Computed values

## all-amorphous HfO<sub>2</sub>-on-Al<sub>2</sub>O<sub>3</sub> stack, O atom (bonded to 3 Hf at 2.06 to 2.22 Å; 1.7 Å from the defect's centre; 2.6 Å into the amorphous HfO2 from the interface) at an O vacancy (charge +2; 4.1 Å into the amorphous HfO2 from the interface) in a stack
PBEsol ΔSCF on HSE06 geometries results
remark: atoms' shifts narrowly missed their lab check; one small model of the interface
core-level O 1s binding-energy shift (relative to the same atom without the defect): 0.53 eV
initial-state part of the O 1s shift (relative to the same atom without the defect): 0.52 eV
final-state (screening) part of the O 1s shift (relative to the same atom without the defect): 0.01 eV

## amorphous InGaO_x (In/Ga = 1/1), O atom (bonded to 2 In and 1 Ga; 2.89 Å from the defect) at an O vacancy (charge 0; the missing O was bonded to 2 In and 1 Ga; nearest metals In at 1.8 Å, In at 2.3 Å, Ga at 3.0 Å, Ga at 3.1 Å and Ga at 3.3 Å)
DFT-r2SCAN results
remark: such values missed their lab check; a learned potential made the glass
quadrupole coupling C_Q of ¹⁷O: 5.87 MHz
field-gradient asymmetry η: 0.07

## C + Ga system (two neutral atoms in free space), lowest unrestricted SCF solution located
scalar-relativistic r2SCAN results
expectation value of S² (0.4 Å apart): 0.75
expectation value of S² (0.45 Å apart): 0.76
expectation value of S² (0.5 Å apart): 0.76
expectation value of S² (0.6 Å apart): 0.76
expectation value of S² (0.7 Å apart): 0.76
expectation value of S² (0.8 Å apart): 0.76

## the aqueous conversion of [Hg(NO3)(H2O)5]⁺ (octahedral, singlet, ligand bound by 1 O) to [Hg(NO3)(H2O)3]⁺ (trigonal bipyramidal, singlet, ligand bound by 2 O), balanced by liquid water; ligand, in any protonation state: nitrate
r2SCAN-D4/SMD//B3LYP-D4 with no outer waters results
remark: not checked against measurements
standard Gibbs energy change at 25 °C: 5.5 kJ/mol